* wurtzite CuI: r²SCAN+rVV10 absolute value of the nuclear quadrupole coupling constant of iodine 31.1 MHz, maximum iodine nuclear quadrupole resonance (NQR) frequency 9.32 MHz
* BaRuV2O8 in P-3: r²SCAN normalized first moment of the occupied O 2p projected density of states about the VBM -3.85 eV
* LaAs2P in Pm: HSE06 computed band gap 0.00 eV
* Cu3GaS4 in I-42m: r²SCAN σ$_{abs}$/V for a small spherical nanoparticle in water at λ = 400–700 nm 8.0 μm²/μm³, σ$_{abs}$/V for a small spherical nanoparticle in water at λ = 700–1350 nm 38 μm²/μm³
* RbTlO (rubidium thallium oxide) in C2/m: r²SCAN+rVV10 E_above_hull 0.0 meV per atom, E$_{coh}$ 3.12 eV atom⁻¹, density ρ 6.82 g cm⁻³, ΔE$_{f}$ with SOC -1.089 eV atom⁻¹
* (H3O)Sc(H5O2)F5·2H2O in Pc: r²SCAN+rVV10 electron mass parallel to the b-axis 1.4 m0
* NH$_{4}$CrF$_{4}$ in P4$_{2}$/mbc: HSE06 computed minimum direct band gap 5.13 eV
* intermetallic Pt$_{2}$In$_{2}$Ga in Immm: r²SCAN formation energy from the elements -0.55 eV atom⁻¹
* intermetallic NaPd$_{3}$Sn$_{2}$ in P6mm: r²SCAN DOS at E$_{F}$ 0.51 per eV per atom
* BaAlNpO$_{6}$ (barium aluminum neptunium oxide) in P312: r²SCAN shifted to the HSE06 gap with spin–orbit coupling computed onset energy in excess of the band gap E$_{g}$ 0.14 eV, direct optical absorption onset E$_{onset}$ at 10 μm⁻¹ 3.72 eV, direct-transition absorption coefficient α(589 nm) 0.00 per μm, maximum theoretical PV efficiency for a 0.5-micrometer-thick absorber (direct absorption only) 8.7 %
* MgAl$_{2}$O$_{4}$ (magnesium aluminum oxide) in R3m: r²SCAN C11 377 GPa, C12 127 GPa, C13 97.0 GPa, C33 402 GPa, C44 93.9 GPa, C14 42.5 GPa
* RuPt4 in I4/m: r²SCAN net magnetization 0.11 T, spin polarization at E$_{F}$ 23 %
* Sc$_{5}$Si$_{2}$Te$_{2}$ in Cmce: r²SCAN volume 21.4 Å^3/atom
* CoSc$_{2}$O$_{4}$ (cobalt scandium oxide) in Fd-3m: r²SCAN+U mean Co Bader volume 11.9 Å3, mean Sc Bader volume 8.2 Å3, mean O Bader volume 13.8 Å3
* LiVP2O7 in P21: r²SCAN+U T$_{C}$ 6.5 K, T$_{MF}$ 8.5 K, Weiss constant θ 8.5 K, spin-wave bandwidth 3.4 meV, spin-wave exchange stiffness D 11 meV Å², exchange stiffness 0.07 pJ/m
* BiSb$_{2}$Te$_{3}$ in P-3m1: r²SCAN+rVV10 imaginary dielectric function ε$_{2}$ (interband only) at 0.5 eV 20, imaginary dielectric function ε$_{2}$ (interband only) at 0.75 eV 19, imaginary dielectric function ε$_{2}$ (interband only) at 1 eV 22, imaginary dielectric function ε$_{2}$ (interband only) at 1.25 eV 31, imaginary dielectric function ε$_{2}$ (interband only) at 1.5 eV 46, imaginary dielectric function ε$_{2}$ (interband only) at 2 eV 60